According to r2SCAN+U, Cs3NiO2(O2) (P-1) has a volume of 22.5 Å³/atom. At the r²SCAN level, tetragonal Mn2TlSbTe (I4_1md) shows a net magnetic moment of 0.00 μB/atom. According to r²SCAN, defect chalcopyrite HgAl2Te4 has a volume of 32.9 Å³/atom. At the r²SCAN level, orthorhombic RbAg2F5 (Cmmm) shows a net magnetic moment of 0.00 μB/atom. According to r²SCAN, orthorhombic LiLuO2 (Pca2_1) has a density of 8.02 g/cm³, an energy above competing phases of 88 meV/atom and a cohesive energy of 5.99 eV/atom. According to r²SCAN, monoclinic CaFeAs2 (P2_1/m) has a calculated least direct gap of 0.17 eV. According to HSE, CsNaI2 (P4/nmm) has a formation energy of -1.51 eV/atom. According to r2SCAN+U, Pr8Mn7O24 (P-1) (remark: 4f moments left out) has a largest atomic moment of 3.38 μB, a magnetisation of 0.63 T, a size of the spin polarisation at Fermi level of 100 % and a lead of parallel spins over the best other order of 35.3 meV per magnetic atom.